| compound | symmetry | method | result |
|---|---|---|---|
| Sc5Pd6Ga | Immm | r2SCAN meta-GGA | shortest Sc–Pd bond length 2.77 Å; shortest Pd–Ga bond length 2.81 Å |
| Nd2O4 | No. 12 | r2SCAN meta-GGA | single-crystal elastic constant C44 64.2 GPa; single-crystal elastic constant C55 79.2 GPa; single-crystal elastic constant C66 68.1 GPa; single-crystal elastic constant C15 -12.2 GPa; single-crystal elastic constant C25 7.2 GPa; single-crystal elastic constant C35 22.1 GPa |
| ZrK4S4 | No. 2 | r2SCAN+rVV10 shifted to the HSE06 gap | index of refraction at 589 nm for light polarized 40° from the c-axis 1.94; refractive index at 589 nm for light polarized at 21° to b 1.96; index of refraction at 589 nm along a principal axis tilted 23° from a 1.98 |
| Na4SrSi2Te6 | C2 | r2SCAN + SOC | valence-band spin-splitting energy 21 meV; valence-band spin-splitting constant 0.17 eV Å; conduction-band spin splitting 3 meV |